Computed values

Within DD-PBE0 on HSE06 geometries, a defect pair of a tantalum-for-hafnium substitution and a silicon-for-hafnium substitution in monoclinic hafnia (charge 0, spin 1/2, about C1 symmetry, nucleus: Hf with 7 O at 2.04 to 2.24 Å, 3.46 Å from the atom with the most spin) (remark: hardly checked against measurements for such a metal; the isotropic part lacks core polarization) is found to have an isotropic component of the ¹⁷⁷Hf hyperfine tensor of 14.7 MHz and a ¹⁷⁷Hf dipolar HFC A_dip (A∥ = A_iso + 2A_dip) of 1.03 MHz.
W on Hf's site in HfZrO4 [Pc] (polar orthorhombic phase, Hf and Zr in alternate (001) planes, charge +1, spin 1/2, about C1 symmetry, nucleus: Hf with 7 O at 2.02 to 2.26 Å, 3.79 Å from the atom with the most spin) was studied in r2SCAN on HSE06 geometries (remark: hardly checked against measurements for such a metal; the isotropic part lacks core polarization), where its isotropic component of the ¹⁷⁷Hf hyperfine tensor equals 2.10 MHz and its ¹⁷⁷Hf dipolar HFC A_dip (A∥ = A_iso + 2A_dip) equals 0.26 MHz.
Within r2SCAN on HSE06 geometries, La on Hf's site next to a vacancy of O in HfSiO4 [I41/amd] (charge +2, spin 1/2, about C1 symmetry, nucleus: Hf with 8 O at 2.04 to 2.29 Å, 2.1 Å from the atom with the most spin) (remark: the defect's images may have set the spin's place; the isotropic part lacks core polarization) is found to have an isotropic component of the ¹⁷⁷Hf hyperfine tensor of -16.1 MHz and a ¹⁷⁷Hf dipolar HFC A_dip (A∥ = A_iso + 2A_dip) of -0.55 MHz.